Relaxed structures from a DFT study of interstitial Al at the 90° Shockley partial in Si (Fd-3m)

They can include metastable forms and reference structures, such as a clean host or a free molecule. Learned potentials proposed many of the starting structures, and made any amorphous part.

The defect in the dipole's cell (AlSi576, net moment 1 μB), relaxed in r2SCAN:
577
Lattice="18.8433 -18.9121 -0.0004 21.0148 18.9121 -0.0003 0 0 15.3992" pbc="T T T"
Si 16.468 -12.984 0.041
Si 23.088 -12.991 0.044
Si 18.681 -12.198 0.037
Si 25.259 -12.156 0.037
Si 11.936 -9.842 0.031
Si 14.173 -9.043 -0.002
Si 9.705 -5.787 0.046
Si 30.738 3.411 0.049
Si 30.731 5.819 0.035
Si 32.962 6.675 0.044
Si 26.258 9.051 0.004
Si 28.494 9.86 0.031
Si 15.17 12.177 0.029
Si 21.757 12.209 0.035
Si 17.352 12.988 0.029
Si 23.972 12.996 0.046
Si 21.015 -16.152 0.096
Si 16.578 -15.343 0.079
Si 7.475 -6.654 0.05
Si 9.695 -3.371 0.067
Si 31.797 -2.876 0.109
Si 5.071 -2.749 0.105
Si 38.016 -0.392 0.144
Si 35.388 2.761 0.082
Si 8.649 2.899 0.128
Si 4.347 3.569 0.099
Si 17.267 15.335 0.068
Si 23.876 15.356 0.086
Si 19.439 16.157 0.083
Si 2.494 0.403 0.181
Si 35.788 0.416 0.164
Si 4.748 -0.392 0.255
Si 31.392 -0.589 0.475
Si 9.091 0.621 0.531
Si 11.358 0.631 1.425
Si 28.965 -0.663 1.484
Si 15.736 -0.394 1.692
Si 24.634 0.396 1.716
Si 26.403 -3.596 1.821
Si 13.145 -3.472 1.824
Si 19.888 -3.543 1.831
Si 28.627 -2.948 1.823
Si 15.444 -2.74 1.821
Si 22.12 -2.74 1.825
Si 22.381 -0.389 1.765
Si 17.995 0.397 1.758
Si 18.282 2.746 1.818
Si 24.967 2.738 1.837
Si 11.776 2.913 1.785
Si 20.519 3.549 1.833
Si 27.27 3.47 1.826
Si 13.99 3.6 1.804
Si 14.054 5.939 1.844
Si 15.3 -9.833 1.927
Si 21.944 -9.848 1.919
Si 28.522 -9.792 1.868
Si 17.529 -9.052 1.917
Si 24.139 -9.042 1.91
Si 30.738 -6.776 1.866
Si 17.556 -6.69 1.876
Si 24.152 -6.701 1.873
Si 13.084 -5.852 1.879
Si 19.786 -5.901 1.869
Si 26.356 -5.931 1.853
Si 20.631 5.908 1.869
Si 27.346 5.853 1.89
Si 16.258 6.709 1.866
Si 22.865 6.697 1.881
Si 9.689 6.803 1.862
Si 16.281 9.054 1.905
Si 22.9 9.061 1.918
Si 11.905 9.818 1.868
Si 25.132 9.844 1.931
Si 18.48 9.853 1.916
Si 17.707 -16.144 2.015
Si 19.902 -15.35 2.014
Si 13.108 -13.003 1.973
Si 19.791 -12.995 1.969
Si 15.333 -12.203 1.962
Si 21.987 -12.2 1.963
Si 10.817 -9.021 1.956
Si 10.827 -6.618 1.959
Si 32.92 -5.97 1.962
Si 6.319 -5.887 1.981
Si 32.871 -3.635 2.019
Si 6.247 -3.514 2.018
Si 35.027 -2.799 2.006
Si 8.467 -2.649 2.028
Si 31.994 2.7 1.989
Si 5.443 2.769 2.035
Si 34.242 3.536 2.01
Si 7.57 3.663 2.041
Si 7.511 5.995 1.969
Si 29.603 6.638 1.954
Si 29.611 9.039 1.957
Si 18.445 12.206 1.957
Si 25.109 12.215 1.966
Si 20.644 13.001 1.966
Si 20.544 15.356 2.008
Si 22.74 16.15 2.019
Si 1.429 -0.4 2.102
Si 34.818 -0.447 2.107
Si 39.04 0.409 2.09
Si 5.811 0.422 2.206
Si 32.611 0.299 2.262
Si 8.089 -0.311 2.39
Al 30.199 1.048 2.706
Si 12.371 -0.303 3.42
Si 27.8 0.228 3.531
Si 14.663 0.408 3.593
Si 25.372 -2.789 3.747
Si 12.023 -2.645 3.741
Si 19.065 -0.399 3.692
Si 25.563 -0.448 3.673
Si 21.314 0.408 3.699
Si 28.371 2.637 3.75
Si 14.996 2.752 3.72
Si 17.217 3.542 3.746
Si 10.775 3.761 3.735
Si 18.634 -9.847 3.848
Si 25.225 -9.824 3.84
Si 20.847 -9.058 3.839
Si 14.178 -9.038 3.848
Si 27.421 -9.047 3.795
Si 14.2 -6.66 3.808
Si 20.867 -6.703 3.801
Si 27.418 -6.727 3.781
Si 29.64 -6.052 3.784
Si 16.452 -5.898 3.796
Si 23.076 -5.908 3.794
Si 29.642 -3.747 3.77
Si 23.159 -3.559 3.758
Si 16.546 -3.537 3.752
Si 18.804 -2.75 3.753
Si 21.602 2.758 3.756
Si 23.865 3.545 3.762
Si 17.323 5.899 3.786
Si 23.972 5.907 3.801
Si 10.781 6.067 3.774
Si 12.999 6.745 3.773
Si 19.539 6.699 3.798
Si 26.228 6.671 3.813
Si 13.002 9.065 3.793
Si 19.572 9.057 3.836
Si 15.198 9.843 3.835
Si 21.788 9.849 3.847
Si 21.014 -16.153 3.948
Si 16.571 -15.35 3.934
Si 16.461 -12.991 3.895
Si 23.086 -12.992 3.894
Si 18.675 -12.205 3.888
Si 25.258 -12.157 3.888
Si 11.942 -9.833 3.878
Si 7.476 -6.655 3.901
Si 9.706 -5.787 3.896
Si 9.696 -3.371 3.917
Si 31.754 -2.835 3.923
Si 30.751 3.455 3.935
Si 4.346 3.568 3.95
Si 30.742 5.864 3.902
Si 32.977 6.687 3.896
Si 26.257 9.053 3.852
Si 28.495 9.858 3.882
Si 15.168 12.178 3.882
Si 21.757 12.209 3.886
Si 17.347 12.997 3.89
Si 23.972 12.996 3.896
Si 17.258 15.347 3.944
Si 23.876 15.356 3.938
Si 19.432 16.16 3.942
Si 5.071 -2.749 3.956
Si 37.978 -0.392 4.027
Si 2.492 0.403 4.036
Si 35.379 2.752 3.952
Si 8.65 2.899 3.978
Si 4.747 -0.392 4.107
Si 35.726 0.398 4.076
Si 31.294 -0.543 4.294
Si 9.093 0.621 4.381
Si 11.36 0.631 5.275
Si 28.966 -0.616 5.359
Si 15.735 -0.394 5.544
Si 22.347 -0.39 5.639
Si 17.993 0.397 5.611
Si 24.583 0.406 5.618
Si 11.777 2.913 5.634
Si 28.52 -9.794 5.718
Si 30.735 -6.785 5.716
Si 17.552 -6.693 5.728
Si 24.149 -6.704 5.723
Si 13.084 -5.853 5.729
Si 19.782 -5.905 5.722
Si 26.354 -5.939 5.705
Si 26.404 -3.606 5.675
Si 13.145 -3.473 5.674
Si 19.882 -3.546 5.686
Si 28.611 -2.905 5.662
Si 15.444 -2.74 5.671
Si 22.113 -2.744 5.683
Si 18.28 2.746 5.669
Si 24.952 2.742 5.687
Si 20.517 3.55 5.684
Si 27.26 3.469 5.705
Si 13.991 3.6 5.653
Si 14.054 5.938 5.693
Si 20.63 5.908 5.719
Si 27.341 5.856 5.731
Si 16.259 6.708 5.716
Si 22.864 6.698 5.73
Si 9.688 6.802 5.711
Si 11.905 9.812 5.718
Si 13.1 -13.012 5.827
Si 19.79 -12.995 5.819
Si 15.326 -12.207 5.814
Si 21.986 -12.201 5.813
Si 15.295 -9.837 5.778
Si 21.943 -9.849 5.77
Si 17.525 -9.056 5.768
Si 10.816 -9.025 5.806
Si 24.137 -9.045 5.761
Si 10.827 -6.62 5.809
Si 6.32 -5.887 5.831
Si 32.903 -5.947 5.797
Si 7.51 5.994 5.819
Si 29.594 6.64 5.819
Si 29.608 9.04 5.81
Si 16.281 9.053 5.754
Si 22.9 9.061 5.768
Si 25.132 9.844 5.78
Si 18.479 9.853 5.766
Si 18.444 12.206 5.809
Si 25.109 12.215 5.816
Si 20.642 13.001 5.816
Si 17.705 -16.143 5.869
Si 19.9 -15.35 5.866
Si 32.836 -3.603 5.852
Si 6.248 -3.515 5.868
Si 34.983 -2.752 5.863
Si 8.468 -2.649 5.878
Si 39.036 0.41 5.949
Si 31.969 2.678 5.878
Si 5.444 2.769 5.885
Si 34.194 3.529 5.858
Si 7.571 3.663 5.89
Si 20.541 15.357 5.861
Si 22.738 16.15 5.871
Si 1.425 -0.401 5.955
Si 34.606 -0.405 5.999
Si 5.813 0.422 6.056
Si 8.091 -0.311 6.24
Si 32.312 0.333 6.178
Si 12.371 -0.303 7.27
Si 27.966 0.315 7.317
Si 14.662 0.408 7.444
Si 25.692 -0.401 7.493
Si 27.421 -9.051 7.646
Si 27.419 -6.732 7.632
Si 29.637 -6.051 7.629
Si 16.447 -5.903 7.648
Si 23.089 -5.892 7.645
Si 29.638 -3.747 7.598
Si 16.541 -3.54 7.604
Si 23.184 -3.537 7.609
Si 18.8 -2.752 7.607
Si 25.402 -2.748 7.591
Si 12.023 -2.645 7.591
Si 19.052 -0.4 7.552
Si 21.297 0.41 7.568
Si 28.386 2.646 7.614
Si 14.995 2.752 7.571
Si 21.597 2.759 7.609
Si 17.217 3.542 7.597
Si 23.859 3.547 7.617
Si 10.776 3.762 7.585
Si 17.323 5.899 7.636
Si 10.782 6.067 7.624
Si 13 6.744 7.623
Si 19.539 6.699 7.648
Si 13.002 9.065 7.644
Si 16.46 -12.99 7.745
Si 23.087 -12.993 7.744
Si 18.675 -12.203 7.738
Si 25.258 -12.158 7.738
Si 11.93 -9.85 7.73
Si 18.637 -9.843 7.698
Si 25.225 -9.826 7.69
Si 20.851 -9.051 7.69
Si 14.168 -9.049 7.699
Si 14.194 -6.668 7.659
Si 20.876 -6.694 7.652
Si 9.706 -5.788 7.746
Si 30.718 5.795 7.747
Si 23.97 5.909 7.652
Si 26.227 6.67 7.663
Si 32.95 6.662 7.747
Si 19.572 9.057 7.686
Si 26.257 9.052 7.7
Si 21.788 9.849 7.697
Si 15.194 9.852 7.677
Si 28.494 9.86 7.735
Si 15.16 12.191 7.718
Si 21.757 12.209 7.735
Si 17.34 13.007 7.733
Si 23.972 12.995 7.746
Si 21.015 -16.153 7.798
Si 16.562 -15.349 7.784
Si 7.475 -6.654 7.752
Si 9.696 -3.372 7.767
Si 31.762 -2.866 7.805
Si 5.072 -2.749 7.805
Si 35.364 2.759 7.796
Si 8.651 2.9 7.827
Si 30.721 3.379 7.766
Si 4.347 3.568 7.8
Si 17.239 15.359 7.781
Si 23.876 15.355 7.788
Si 19.419 16.162 7.788
Si 37.944 -0.393 7.866
Si 2.496 0.403 7.885
Si 35.679 0.4 7.911
Si 4.75 -0.392 7.956
Si 31.3 -0.588 8.184
Si 9.095 0.622 8.23
Si 29.042 -0.612 9.141
Si 11.36 0.632 9.124
Si 15.73 -0.395 9.398
Si 24.642 0.405 9.438
Si 26.425 -3.587 9.518
Si 13.143 -3.474 9.525
Si 19.889 -3.542 9.536
Si 28.639 -2.896 9.499
Si 15.441 -2.741 9.523
Si 22.124 -2.737 9.531
Si 22.386 -0.386 9.48
Si 17.986 0.398 9.468
Si 18.279 2.746 9.521
Si 24.963 2.748 9.536
Si 11.777 2.914 9.484
Si 27.266 3.481 9.542
Si 13.991 3.601 9.504
Si 20.515 3.55 9.537
Si 14.054 5.939 9.544
Si 15.294 -9.839 9.628
Si 21.947 -9.844 9.619
Si 28.521 -9.795 9.568
Si 17.525 -9.055 9.618
Si 24.142 -9.038 9.61
Si 30.735 -6.782 9.563
Si 17.555 -6.692 9.578
Si 24.16 -6.694 9.573
Si 13.082 -5.854 9.579
Si 19.786 -5.901 9.572
Si 26.365 -5.924 9.552
Si 20.63 5.908 9.57
Si 27.337 5.861 9.587
Si 16.258 6.712 9.562
Si 22.864 6.698 9.582
Si 9.689 6.801 9.562
Si 16.278 9.058 9.598
Si 22.9 9.061 9.618
Si 11.904 9.814 9.567
Si 25.132 9.843 9.63
Si 18.478 9.856 9.613
Si 17.703 -16.143 9.714
Si 19.899 -15.349 9.713
Si 13.095 -13.017 9.676
Si 19.791 -12.994 9.668
Si 15.322 -12.209 9.663
Si 21.988 -12.198 9.662
Si 10.814 -9.027 9.657
Si 10.826 -6.622 9.659
Si 32.912 -5.968 9.655
Si 6.32 -5.885 9.68
Si 32.851 -3.636 9.716
Si 6.249 -3.514 9.717
Si 34.987 -2.756 9.717
Si 8.469 -2.649 9.727
Si 31.962 2.658 9.721
Si 5.446 2.769 9.734
Si 34.184 3.524 9.709
Si 7.572 3.663 9.74
Si 7.511 5.994 9.668
Si 29.596 6.628 9.661
Si 29.61 9.033 9.658
Si 18.441 12.21 9.652
Si 25.11 12.214 9.665
Si 20.64 13.002 9.663
Si 20.537 15.358 9.705
Si 22.735 16.15 9.717
Si 1.42 -0.401 9.795
Si 39.026 0.409 9.782
Si 34.622 -0.408 9.867
Si 5.819 0.423 9.903
Si 8.094 -0.311 10.088
Si 32.335 0.317 10.051
Si 12.367 -0.303 11.12
Si 28.046 0.309 11.153
Si 25.747 -0.396 11.324
Si 14.657 0.409 11.295
Si 29.649 -3.738 11.447
Si 25.42 -2.739 11.437
Si 12.021 -2.645 11.441
Si 19.067 -0.399 11.397
Si 21.32 0.408 11.408
Si 14.994 2.752 11.421
Si 17.215 3.545 11.447
Si 10.775 3.761 11.435
Si 18.64 -9.841 11.547
Si 25.228 -9.822 11.539
Si 14.169 -9.048 11.548
Si 20.854 -9.048 11.539
Si 27.423 -9.045 11.495
Si 14.195 -6.667 11.508
Si 20.882 -6.689 11.501
Si 27.425 -6.725 11.48
Si 29.643 -6.044 11.478
Si 16.448 -5.902 11.497
Si 23.096 -5.886 11.493
Si 16.544 -3.539 11.453
Si 23.197 -3.53 11.457
Si 18.804 -2.751 11.456
Si 28.398 2.652 11.454
Si 21.604 2.759 11.458
Si 23.867 3.546 11.466
Si 17.322 5.903 11.484
Si 23.971 5.909 11.503
Si 10.781 6.066 11.475
Si 12.999 6.745 11.473
Si 19.539 6.699 11.497
Si 26.226 6.673 11.516
Si 13.002 9.066 11.494
Si 19.572 9.057 11.532
Si 15.198 9.842 11.531
Si 21.788 9.848 11.546
Si 21.018 -16.151 11.644
Si 16.565 -15.347 11.631
Si 16.463 -12.987 11.592
Si 23.089 -12.99 11.593
Si 18.677 -12.2 11.587
Si 25.26 -12.155 11.587
Si 11.931 -9.849 11.581
Si 7.475 -6.655 11.599
Si 9.705 -5.788 11.596
Si 9.695 -3.372 11.617
Si 35.369 2.759 11.642
Si 30.732 3.38 11.613
Si 4.348 3.57 11.647
Si 30.722 5.796 11.595
Si 32.952 6.665 11.596
Si 26.257 9.054 11.552
Si 28.494 9.86 11.581
Si 15.168 12.176 11.573
Si 21.757 12.208 11.582
Si 17.344 13.002 11.583
Si 23.973 12.994 11.594
Si 17.247 15.354 11.631
Si 23.877 15.354 11.633
Si 19.425 16.16 11.637
Si 31.779 -2.876 11.66
Si 5.072 -2.749 11.653
Si 37.966 -0.392 11.713
Si 2.501 0.405 11.722
Si 8.65 2.899 11.677
Si 4.752 -0.392 11.799
Si 35.712 0.404 11.759
Si 31.35 -0.595 12.068
Si 9.092 0.621 12.081
Si 29.086 -0.607 13.012
Si 11.357 0.632 12.976
Si 15.732 -0.394 13.243
Si 22.407 -0.387 13.321
Si 17.99 0.399 13.309
Si 24.672 0.401 13.274
Si 11.776 2.913 13.335
Si 28.521 -9.793 13.418
Si 30.737 -6.779 13.414
Si 17.557 -6.69 13.426
Si 24.164 -6.69 13.422
Si 13.083 -5.853 13.428
Si 19.788 -5.9 13.42
Si 26.37 -5.918 13.401
Si 26.435 -3.579 13.368
Si 13.144 -3.472 13.374
Si 19.893 -3.541 13.383
Si 28.651 -2.888 13.351
Si 15.442 -2.74 13.371
Si 22.129 -2.736 13.377
Si 18.28 2.748 13.368
Si 24.976 2.746 13.383
Si 27.28 3.477 13.39
Si 13.989 3.601 13.354
Si 20.518 3.551 13.385
Si 14.053 5.94 13.394
Si 20.63 5.91 13.419
Si 27.343 5.859 13.436
Si 16.258 6.709 13.415
Si 22.865 6.698 13.432
Si 9.688 6.802 13.411
Si 11.904 9.816 13.417
Si 13.102 -13.011 13.524
Si 19.795 -12.991 13.517
Si 15.327 -12.205 13.512
Si 21.991 -12.195 13.511
Si 15.297 -9.836 13.477
Si 21.95 -9.841 13.468
Si 17.528 -9.053 13.467
Si 10.816 -9.024 13.507
Si 24.145 -9.034 13.46
Si 10.827 -6.62 13.509
Si 32.918 -5.977 13.506
Si 6.319 -5.886 13.53
Si 7.511 5.994 13.518
Si 29.597 6.638 13.504
Si 29.61 9.039 13.505
Si 16.281 9.054 13.453
Si 22.899 9.061 13.468
Si 18.48 9.85 13.461
Si 25.132 9.843 13.482
Si 18.448 12.201 13.498
Si 25.108 12.215 13.516
Si 20.645 12.999 13.512
Si 17.712 -16.14 13.559
Si 19.906 -15.346 13.561
Si 32.864 -3.647 13.566
Si 6.247 -3.514 13.567
Si 34.999 -2.761 13.567
Si 8.466 -2.649 13.577
Si 1.442 -0.4 13.638
Si 39.062 0.415 13.617
Si 31.976 2.664 13.57
Si 5.443 2.769 13.584
Si 34.195 3.53 13.556
Si 7.571 3.663 13.59
Si 20.547 15.354 13.551
Si 22.743 16.149 13.564
Si 34.664 -0.41 13.705
Si 5.811 0.422 13.753
Si 8.089 -0.311 13.939
Si 32.395 0.335 13.911
Si 12.369 -0.303 14.97
Si 28.044 0.315 15.002
Si 14.661 0.409 15.143
Si 19.066 -0.398 15.238
Si 25.745 -0.399 15.181
Si 21.318 0.407 15.243
Si 27.424 -9.043 15.345
Si 20.88 -6.69 15.349
Si 27.424 -6.722 15.331
Si 29.644 -6.039 15.33
Si 16.45 -5.9 15.346
Si 23.094 -5.888 15.342
Si 29.659 -3.731 15.301
Si 16.545 -3.538 15.301
Si 23.194 -3.532 15.305
Si 18.803 -2.75 15.301
Si 25.415 -2.74 15.284
Si 12.022 -2.645 15.29
Si 28.417 2.653 15.312
Si 14.995 2.752 15.27
Si 21.605 2.757 15.305
Si 17.217 3.544 15.296
Si 23.871 3.541 15.313
Si 10.774 3.761 15.285
Si 17.323 5.901 15.336
Si 10.781 6.067 15.324
Si 12.999 6.746 15.323
Si 19.539 6.7 15.348
Si 13.002 9.067 15.344
Si 18.641 -9.839 15.396
Si 25.227 -9.822 15.389
Si 20.854 -9.048 15.388
Si 14.197 -6.664 15.358
Si 23.974 5.905 15.353
Si 26.23 6.668 15.367
Si 19.572 9.058 15.385
Si 15.199 9.842 15.383
Si 21.788 9.849 15.397
